First-principles data

According to r²SCAN+U, Mn3TiO8 (#186) has a formation energy from the elements of -2.2 eV per atom.
According to r²SCAN+rVV10, CsErTa6Cl18 (P-31c) has a formation energy from the elements of -1.8 eV per atom.
At the r²SCAN level, MnPd4Au4 (#139) shows a formation energy from the elements of -0.2 eV per atom.
At the r²SCAN+rVV10 level, Li2ThCl8 (C2/m) shows a formation energy from the elements of -1.9 eV per atom.
According to r²SCAN, VMnP (#189) has a formation energy from the elements of -0.7 eV per atom.
At the r²SCAN level, La5RuPt2 (C2/m) shows a formation energy from the elements of -0.7 eV per atom.
At the r²SCAN level, Fr2SrTa2O7 (#139) shows a formation energy from the elements of -2.9 eV per atom.
According to r²SCAN, YPd5Ag2 (I4/mmm) has a formation energy from the elements of -0.5 eV per atom.
At the r²SCAN level, Y3RuIn5 (P-62m) shows a formation energy from the elements of -0.6 eV per atom.
According to r²SCAN+U+rVV10, CsZnFe2Cl8 (#12) has a formation energy from the elements of -1.3 eV per atom.
At the r²SCAN+U level, CoP3O9 (#2) shows a formation energy from the elements of -2.1 eV per atom.
According to r²SCAN, RhPt12Sn3 (#123) has a formation energy from the elements of -0.3 eV per atom.
According to r²SCAN+rVV10, C28H46Ni (#2) has a formation energy from the elements of -0.1 eV per atom.
At the r²SCAN level, ScPdAg (#63) shows a formation energy from the elements of -0.5 eV per atom.
At the r²SCAN level, Dy2ReC2 (#62) shows a formation energy from the elements of -0.6 eV per atom.
At the r²SCAN+rVV10 level, Tc3Se4I (#14) shows a formation energy from the elements of -0.6 eV per atom.
At the r²SCAN level, Ti6CuZn5 (#65) shows a formation energy from the elements of -0.2 eV per atom.
At the r²SCAN level, Sr2Ag5Ga3 (P-4m2) shows a formation energy from the elements of -0.3 eV per atom.
At the r²SCAN level, Gd3InN (Pm-3m) shows a formation energy from the elements of -1.1 eV per atom.
At the r²SCAN+rVV10 level, Na3NdTb2Se6 (C2/m) shows a formation energy from the elements of -2.0 eV per atom.
According to r²SCAN+rVV10, C11H24N2O4 (#1) has a formation energy from the elements of -0.4 eV per atom.
At the r²SCAN+rVV10 level, C12H18N4O (#2) shows a formation energy from the elements of -0.1 eV per atom.
According to r²SCAN+rVV10, Ca5Al2Bi6 (#55) has a formation energy from the elements of -0.8 eV per atom.
At the r²SCAN level, Rh4PtZn5 (#123) shows a formation energy from the elements of -0.5 eV per atom.